First-principles data

| crystal | case | theory | remark | result |
|---|---|---|---|---|
| NH₂/NH-terminated amorphous Si₃N₄ (4.3 NH₂/nm², 4.3 NH/nm²) | reaction [C6H4N3]* + HfCl4 → Cl* + [C6H4N3]HfCl3 at a full inhibitor layer of benzotriazole (bound by benzotriazole + NH2* → C6H4N3* + NH3; 3.4 per nm²), less one molecule per cell,, 1.16 nm² cell | r2SCAN+rVV10 | not checked against measurements; an unconfirmed saddle; its edge-sharing tetrahedra may be unusually reactive; one patch of a glass that a learned potential made; the slab has a lower form | transition-state level, with the zero of energy at the separated reactants -0.55 eV; ΔE‡ (from the adsorbed state) 0.75 eV |
| a-SiO₂ slab with 4.1 surface OH per nm² | reaction O-[C3H9Si]* + WF6 → O-WF5* + [C3H9Si]F at a full inhibitor layer of (dimethylamino)trimethylsilane (bound by SiMe3(NMe2) + H* → SiC3H9* + C2H7N; 2.8 per nm²), 1.45 nm² cell | HSE06-D3(BJ)//r2SCAN+rVV10 | not checked against measurements; one patch of a glass that a learned potential made; the slab has a lower form | transition-state level, with the zero of energy at the separated reactants 1.43 eV; ΔE‡ (from the adsorbed state) 1.82 eV; energy of the adsorbed products relative to the separated reactants -0.28 eV; reaction energy from the separated reactants to the separated products -0.35 eV |
| clean Ru(0001) surface | reaction Ru(EtCp)(NC4H4) → C11H12NRu* + H* (by C-H scission; Ru(EtCp)(NC4H4) = (ethylcyclopentadienyl)(pyrrolyl)ruthenium) at a full inhibitor layer of acetylacetone (enol) (bound by Hacac → C5H7O2* + ½ H2; 2.5 per nm²), 1.57 nm² cell | rev-vdW-DF2//r2SCAN+rVV10 | not checked against measurements; a spectator ligand has slipped on or left its metal; an unconfirmed saddle; other bonds change too; the inhibitors move aside, over an unknown barrier; the top may be a constrained point on the way into the layer | transition-state level, with the zero of energy at the separated reactants 1.28 eV; ΔE‡ (from the adsorbed state) 2.10 eV; change in transition-state energy due to the inhibitor (inhibited − uninhibited, most favorable site on each) 4.34 eV |
| clean W(110) surface | reaction MoO2Cl2 → MoO2Cl2* (between the inhibitors) at a full inhibitor layer of pyridine (bound by pyridine → C5H4N* + ½ H2; 4.7 per nm²), less one molecule per cell,, 1.48 nm² cell | rev-vdW-DF2//r2SCAN+rVV10 | not checked against measurements; the inhibitors move aside, over an unknown barrier; the top may be a constrained point on the way into the layer | transition-state level, with the zero of energy at the separated reactants -1.05 eV; ΔE‡ (from the adsorbed state) 1.22 eV |
| bare Cu(111) | reaction Ru(EtCp)2 → C14H17Ru* + H* (by C-H scission; Ru(EtCp)2 = bis(ethylcyclopentadienyl)ruthenium) at a full inhibitor layer of benzenethiol (bound by PhSH → C6H5S* + ½ H2; 5.4 per nm²), less one molecule per cell,, 1.48 nm² cell | optB88-vdW//r2SCAN+rVV10 | not checked against measurements; an unconfirmed saddle; the inhibitors move aside, over an unknown barrier | transition-state level, with the zero of energy at the separated reactants 2.20 eV; ΔE‡ (from the adsorbed state) 2.95 eV; change in transition-state energy due to the inhibitor (inhibited − uninhibited, most favorable site on each) 2.02 eV |
| clean Mo(110) surface | reaction Ta(NMe2)5 → TaC8H23N4* + C2H6N* + H* (in which further bonds part too; Ta(NMe2)5 = pentakis(dimethylamido)tantalum), 1.12 nm² cell | r2SCAN+rVV10 | this method missed its lab check on barriers; a lower path may exist; other bonds change too | transition-state level, with the zero of energy at the separated reactants -2.29 eV |
| bare TiN(100) surface | reaction Mo(cht)(CO)3 → C10H7MoO3* + H* (by C-H scission, on the surface's metal atoms; Mo(cht)(CO)3 = tricarbonyl(cycloheptatriene)molybdenum) at a full inhibitor layer of acetic acid (bound by AcOH → C2H3O2* + ½ H2; 5.6 per nm²), less one molecule per cell,, 1.78 nm² cell | rev-vdW-DF2//r2SCAN+rVV10 | not checked against measurements | transition-state level, with the zero of energy at the separated reactants 1.60 eV; ΔE‡ (from the adsorbed state) 2.46 eV; change in transition-state energy due to the inhibitor (inhibited − uninhibited, most favorable site on each) 1.76 eV; energy of the adsorbed products relative to the separated reactants 1.60 eV |
| amorphous HfO2 with 6.7 OH per nm² | reaction Hf(NMe2)4 → HfC8H24N4(H)* (in which the surface's O-H bond parts, with what it took from the surface in brackets; Hf(NMe2)4 = tetrakis(dimethylamido)hafnium) at a full inhibitor layer of pivalic acid (bound by tBuCOOH + OH* → C5H9O2* + H2O; 3.3 per nm²), 1.19 nm² cell | optB88-vdW//r2SCAN+rVV10 | not checked against measurements; an unconfirmed saddle; one patch of a glass that a learned potential made | transition-state level, with the zero of energy at the separated reactants 0.90 eV; ΔE‡ (from the adsorbed state) 1.77 eV; change in transition-state energy due to the inhibitor (inhibited − uninhibited, most favorable site on each) 3.17 eV |
| amorphous Al2O3 with 7.2 OH per nm² | reaction O-H* + AlMe2(OiPr) → O-AlMe(OiPr)* + CH4 (AlMe2(OiPr) = isopropoxodimethylaluminium) at a full inhibitor layer of aniline (bound by aniline + OH* → C6H6N* + H2O; 4.5 per nm²), 1.11 nm² cell | ωB97M-V//r2SCAN+rVV10 | not checked against measurements; one patch of a glass that a learned potential made; the slab has a lower form | transition-state level, with the zero of energy at the separated reactants 0.53 eV; ΔE‡ (from the adsorbed state) 1.14 eV; change in transition-state energy due to the inhibitor (inhibited − uninhibited, most favorable site on each) 2.26 eV; reaction energy from the separated reactants to the separated products -1.53 eV |